Simulation summary

Q: What does rev-vdW-DF2 give for Ni(iPr-amd)2 adsorbed on Ni/Si-terminated NiSi(111) precovered with 2.6 H per nm² (1.54 nm² cell, iPr-amd: N,N'-diisopropylacetamidinate) (remark: the surface itself rearranges; the layer rearranges into a higher form than its reference, and a lower one may exist)?
A: The r_max(C–N), adsorbate-internal bonds is 1.50 angstrom.

Q: What does DFT-r2SCAN give for an O atom (bonded to 2 In, 1 Ga and 1 Zn at 1.92 to 2.21 Å) in amorphous In-Ga-Zn-O (In:Ga:Zn = 3:1:1) (quenched sample no. 2, free of defects) (remark: such values missed their lab check; a learned potential made the glass)?
A: The C_Q(¹⁷O) is -2.31 MHz and the EFG asymmetry parameter η is 0.62.

Task: estimate the LAK ΔSCF on r2SCAN geometries result for an O atom (neighbours Ga at 1.89 Å (which has 4 O), In at 2.09 Å (6 O), Zn at 2.18 Å (3 O), In at 2.18 Å (6 O); 2.99 Å from the defect) at interstitial H (charge -1; as H on metal; nearest metals Zn at 1.5 Å, Ga at 2.5 Å, Ga at 2.7 Å, In at 2.9 Å and Ga at 3.0 Å) in amorphous InGaZnO4 cooled from the melt at 3 K/ps (remark: not checked against measurements; a learned potential made the glass; usually not the lowest form at this charge; includes a lasting rearrangement of the glass; without the cell's charged background, about 0.2 eV higher per unit of positive charge).
Answer: XPS chemical shift ΔE_b of the O 1s level relative to its mean in the defect-free film 0.46 eV

Q: What does r2SCAN-D4//ωB97X-D3(BJ) give for the gas-phase reaction Rh(Me-amd)(CO)2 + NH3 → RhH(Me-amd)(NH2)(CO)2 (Me-amd: N,N'-dimethylacetamidinate) (remark: the same calculation in ωB97M-V missed its lab check on transition metals' reaction enthalpies; a species has a lower, rearranged form)?
A: The heat of reaction ΔH at 298 K is 87.8 kJ/mol.

Task: estimate the harmonic transition-state theory on RPBE//rev-vdW-DF2 result for the reaction SiH3Cl* → SiH3* + Cl* on Si/Ti-terminated Ti5Si3(0001) (remark: its magnetic state may differ from rev-vdW-DF2's; the program warned about an electronic state; an earlier saddle may be higher; it probably has a faster way to split; no saddle, and the path may rise further).
Answer: log10 k_fwd (s⁻¹) at 200 °C 12.6, log10 k_fwd (s⁻¹) at 300 °C 12.7, log10 k_fwd (s⁻¹) at 400 °C 12.7, lg(k_rev/s⁻¹) at 300 °C, site-normalised, unit coverages 1.3 and log10 γ at 300 °C, γ = reaction probability per gas-surface collision 0.0

Q: What does B3LYP-D4/C-PCM with no outer waters give for aqueous [Zn(C2H2N3)(H2O)5]⁺ (octahedral, singlet, ligand bound by 1 ring N; ligand, in any protonation state: 1,2,3-triazole)?
A: The maximum harmonic vibrational wavenumber is 3825 cm-1.

Task: estimate the ωB97M-V//ωB97X-D3(BJ) result for gaseous CHF2CH2 (name: 2,2-difluoroethyl radical).
Answer: F 2p character of the excess-electron orbital in the fragmented anion 85 %, C 2p character of the excess-electron orbital in the fragmented anion 8 % and excess-electron orbital RMS radius, dissociated anion 1.3 angstrom

Q: What does r2SCAN on r2SCAN+rVV10 geometries give for one HF molecule in amorphous sp²-bonded BN (at one cell's lowest site, centred 2.72 Å from the nearest atom of the undisturbed glass, closest contact H to N 1.74 Å) (remark: not checked against measurements; the glass is a bond-switching model; for the intact gas, which may also react with the glass)?
A: The incorporation energy relative to the isolated gas species (negative if bound) is -0.61 eV.

Q: What does DFT-r2SCAN give for the fcc Cu(111) / fcc Ir(111) junction (listed from the bottom up, matched at 13:12 surface cells, strained by up to 1.7%, each crystal's close-packed rows turned from the last one's by 16°) (remark: this method missed its lab check; an idealized interface)?
A: The work of adhesion between the lower Cu and the upper Ir is 3.39 J/m2.

Q: What does r2SCAN on HSE06 geometries give for B on Ga's site next to a vacancy of Ga in wurtzite GaN in P63mc (charge 0, spin 3/2, about C1 symmetry, nucleus: B with 4 N at 1.60 to 1.66 Å, part of the defect, 1.6 Å from the atom with the most spin) (remark: in a test radical the isotropic part was over 25% off the all-electron value)?
A: The a_iso(¹¹B) is -8.66 MHz and the A_dip(¹¹B) (A∥ = A_iso + 2A_dip) is 0.87 MHz.

Q: What does HSE06 on r2SCAN geometries give for an O atom (of a hydroxyl; neighbours Ga at 2.08 Å (which has 5 O), In at 2.23 Å (6 O), In at 2.33 Å (5 O); H at 0.973 Å; 0.97 Å from the defect) at interstitial H (charge +1; as a hydroxyl; nearest metals Ga at 2.5 Å, In at 2.7 Å, Ga at 2.8 Å, Zn at 2.8 Å and In at 2.9 Å) in amorphous In-Ga-Zn-O (In:Ga:Zn = 2:2:1) (remark: such values missed their lab check; a learned potential made the glass)?
A: The C_Q(¹⁷O) is -6.58 MHz and the EFG asymmetry parameter η is 0.16.

Q: What does r2SCAN with spin–orbit coupling + Boltzmann transport with a constant mean free path give for monoclinic Pd2PbBi in Cm, no. 8 (r²SCAN geometry, c < a < b setting) (remark: the same calculation in r2SCAN missed its lab check; the mean Hall coefficient's sign depends on the scattering that is assumed)?
A: The direction-averaged ordinary low-field Hall coefficient R_H at 295 K (negative for electrons) is -0.362 ×10⁻¹⁰ m³/C.

Q: What does transition-state theory on ωB97M-V//r2SCAN+rVV10 give for bis(cyclopentadienyl)dimethylhafnium adsorbed on amorphous Al2O3 surface with an OH density of 7.2 nm⁻² (slab cell with a surface area of 1.11 nm²) (remark: not checked against measurements; includes a surface proton's move; one patch of a glass that a learned potential made; the slab has a lower form)?
A: The Arrhenius parameter E_a of molecular desorption at 250 °C is 0.95 eV, the log10 of the first-order rate constant for molecular desorption in s⁻¹ at 150 °C is 8.4, the log10 of the first-order rate constant for molecular desorption in s⁻¹ at 250 °C is 10.6, the log10 of the first-order rate constant for molecular desorption in s⁻¹ at 350 °C is 12.1 and the log10 of the first-order rate constant for molecular desorption in s⁻¹ at 450 °C is 13.1.

Q: What does PBE0-D3(BJ) give for the gas-phase reaction Zr(OMe)4(PMe3) → Zr(OMe)4 + PMe3 (remark: not checked against measurements)?
A: The BDE at 298 K is 47.4 kJ/mol and the reaction entropy change at 298 K, 1 bar is 139 J/(mol K).

Task: estimate the rev-vdW-DF2//r2SCAN+rVV10 result for the reaction O-Ru(EtCp)* + N2H4 → O-Ru(NHNH2)* + EtCpH (co-reactant's ligand exchange; following O-H* + Ru(EtCp)(dmpd) → O-Ru(EtCp)* + Hdmpd; the grafted Ru is bonded to one O and one OH of the surface; dmpd = 2,4-dimethylpentadienyl) on OH-terminated α-cristobalite SiO2(101), 4.9 single SiOH/nm² (lateral cell area of 1.63 nm²) (remark: r2SCAN+rVV10 missed its lab check on barriers; a spin crossing wasn't calculated; the reference surface relaxed to a lower form).
Answer: ΔE‡ (from the adsorbed state) 1.55 eV, saddle-point energy relative to the separated reactants 0.09 eV, reverse activation barrier with an intermediate as starting state 0.97 eV and energetic span δE, max(E_j − E_i) with state j after state i, desorption included 3.86 eV

Q: What does r2SCAN+rVV10 give for the reaction Si2Cl6 → SiCl3* + SiCl3* on pristine TiN(100) (slab cell with a surface area of 1.16 nm²) (remark: not checked against measurements)?
A: The reaction energy from the separated reactants to the adsorbed products, with the surface annealed is -3.18 eV.

Q: What does harmonic transition-state theory on RPBE//rev-vdW-DF2 give for CF2C(O)CHC(CF3)O(ads) → CF3C(O)CHC(CF)O(ads) + F(ads) on the Ru(0001) surface?
A: The log10 k_fwd (s⁻¹) at 200 °C is 7.1, the log10 k_fwd (s⁻¹) at 300 °C is 8.1, the log10 k_fwd (s⁻¹) at 400 °C is 8.8 and the lg(k_rev/s⁻¹) at 300 °C, site-normalised, unit coverages is 5.4.

Task: estimate the transition-state theory on HSE06-D3(BJ)//r2SCAN+rVV10 result for bis(ethylcyclopentadienyl)ruthenium adsorbed on a full inhibitor layer of (dimethylamino)trimethylsilane (bound by SiMe3(NMe2) + H* → SiC3H9* + C2H7N; 2.8 per nm²), less one molecule per cell, on Cu2O(100) with 5.6 bridging OH per 100 Å² (model for the native oxide on copper) (supercell area 1.43 nm², p_gas = 10 Pa) (remark: not checked against measurements; with estimated vibrations).
Answer: log10 of the equilibrium fractional coverage by the intact molecule at 250 °C, ignoring reactions -5.9

Q: What does HSE06 ΔSCF on r2SCAN geometries give for an O vacancy in cubic scandium oxide (charge 0, atom: Sc with 5 O at 2.07 to 2.15 Å, 2.2 Å from the defect) (remark: such values missed their lab check, which had only other elements)?
A: The Sc 2p binding energy shift with respect to the corresponding site in the pristine bulk is -1.55 eV and the Sc 2p XPS chemical shift vs. the mean of all scandium sites in the defect-free crystal is -1.58 eV.

Q: What does r2SCAN+rVV10//rev-vdW-DF2 give for the reaction Ti(N(CH3)2)2Cl2* → Ti(N(CH3)2)2Cl* + Cl* on Al-terminated Al3Ti(110) (remark: this method puts whole depositions too far uphill)?
A: The reaction energy for separately adsorbed reactants and products is 0.16 eV.

Q: What does rev-vdW-DF2 give for AlFI2* dissociation to AlI2* + F* on the IrAl(110) surface exposing both Al and Ir (remark: further bonds break past the saddle)?
A: The transition-state Al–F bond length for the bond being broken is 3.42 angstrom, the imaginary frequency of the transition state (magnitude, rigid slab) is 15 cm-1, the net Bader charge of the adsorbate at the transition state is -0.12 e and the ZPE(TS) − ZPE(reactant state) is -0.01 eV.

Q: What does PBE0-D3(BJ)/SMD//B3LYP-D4 give for Si–H bond oxidation in Si(OH)F2-H by aqueous peracetic acid (PAA) (+3 explicit H₂O, c(etchant) = 1 mol/L, stepwise oxidation, alternative to the most favorable path found) (remark: this method missed its lab check)?
A: The Gibbs energy of activation at 25 °C taken as the largest increase from the reactants or any preceding minimum is 62.5 kJ/mol.

Task: estimate the r2SCAN+rVV10 result for free-standing monolayer 1H-MoS2 with two S vacancies, one in each face and as close as they can be (79-atom supercell of the sheet).
Answer: HOMO level (vacuum level = 0) -6.07 eV and lowest unoccupied level relative to vacuum -4.88 eV

Q: What does DFT-r2SCAN give for a Ga atom (neighbours O at 1.83, 1.83, 1.99 and 2.21 Å; H at 1.60 Å; nearest metal Zn at 2.91 Å; 1.6 Å from the defect) at an O vacancy holding one H (charge -1; as H on metal; the missing O was bonded to 2 Ga and 1 Zn; nearest metals Ga at 1.7 Å, Zn at 1.8 Å, Ga at 2.5 Å, Zn at 3.1 Å and Zn at 3.3 Å) in non-crystalline Ga-Zn oxide of metal composition Ga:Zn = 1:5 (remark: not checked against measurements; a learned potential made the glass; metals trap two of the electrons, and in HSE06 such forms are almost never as stable as charge +1; without the cell's charged background, about 0.2 eV higher per unit of positive charge; with the core hole its sign may differ)?
A: The Ga 1s binding energy shift in the initial-state approximation, relative to the Ga mean in the pristine film is -0.03 eV and the Ga 1s binding energy shift without final-state effects, relative to the same atom in the absence of the defect is -0.03 eV.

Task: estimate the scalar-relativistic PBE0 result for an isolated pair of neutral Pd and Xe atoms (lowest electronic state found, classical scattering by the repulsive part of the potential, by centre-of-mass energy) (remark: not checked against measurements).
Answer: momentum-transfer cross section at 100 eV 5.37 Å², momentum-transfer cross section at 300 eV 3.55 Å², momentum-transfer cross section at 1000 eV 2.02 Å² and momentum-transfer cross section at 3000 eV 1.09 Å²

Q: What does DFT-HSE06 give for missing O atom with 2 H atoms added, near the boundary of amorphous HfO2 on amorphous InGaZn4O7 (within non-crystalline HfO2, 1.0 Å from interface no. 1) (remark: one site in one model; a metastable level; this method missed its lab check)?
A: The (+1/0) charge transition level above the VBM of amorphous InGaZn4O7 is 1.19 eV.

Task: estimate the r2SCAN+rVV10 result for rock-salt MgO with 6 Be for Mg in 16 formula units (one quasi-random cell, stress-free, space group P1, pseudocubic axes a ≤ b ≤ c) (remark: this method missed its lab check; the rock-salt cell is probably only metastable; the rock-salt cell is far from its ideal form).
Answer: soft-mode frequency along the a axis 338 cm-1, b-axis soft-mode frequency 156 cm-1, c-axis soft-mode frequency 101 cm-1, soft-mode share of the a-axis lattice permittivity 0.06, fraction of the b-axis ionic permittivity due to the soft mode 0.11 and ratio of the soft-mode dielectric strength to the ionic permittivity along c 0.15

Q: What does LAK + Landauer transport give for the Σ59 (553)[1-10] symmetric tilt grain boundary in fcc Rh (remark: the same calculation in r2SCAN missed its lab check)?
A: The RA product is 0.363 fΩ m², the mean reflection coefficient for electrons is 45.1 % and the Landauer conductance divided by cross-sectional area is 1.243 ×10¹⁵ S/m².

Q: What does rev-vdW-DF2//r2SCAN+rVV10 give for initially bare β-Si3N4(10-10), after adsorbing 0.8 HF per nm² (1.32 nm² cell) (remark: a rebuilt layer, which a real surface needn't reach)?
A: The shift of the vacuum level from the unmodified surface, relative to the potential deep in the slab is -0.09 eV.

Task: estimate the ωB97M-V//r2SCAN+rVV10 result for H2O2 adsorbed on Si(111)-(1×1)-H with monolayer H termination of the top Si atoms (coverage 0.87 per nm², reacted: split into 2 × OH (on Si), 1 O-O bond opened) (remark: not checked against measurements; other products may be lower).
Answer: energy of reactive adsorption from the gas phase, negative for exothermic adsorption -4.40 eV

Task: estimate the RPBE ΔSCF on r2SCAN+rVV10 geometries result for a C atom (bonded to 3 H and In, and to Ru of the surface; one of 2 alike) of intact adsorbed InMe3 on bare RuAl(110) (coverage 1.00 per nm²) (remark: its lab check passed, but had no case like this; at best metastable, as a reacted form is lower).
Answer: C 1s binding energy (referenced to the Fermi level, calibrated to one measured line) 283.39 eV

Task: estimate the one-shot HSE06 on r2SCAN+rVV10 orbitals and geometries result for a substrate-free ZrO2 film 4 cation layers thick, cut parallel to the (110) plane of the non-polar Pbcn crystal (Miller indices referred to a 5.0 × 5.6 × 5.2 Å cell, 3 H2O adsorbed per 39 Å² surface cell on each side) (remark: this method missed its lab check; the Pbcn crystal isn't quite a minimum; it may have no barrier to the lower form; some molecules are loosely bound and turn easily; sensitive to the arrangement of H; only metastable; the k-mesh can miss a band edge).
Answer: IP (bulk VBM, average of both sides) 8.08 eV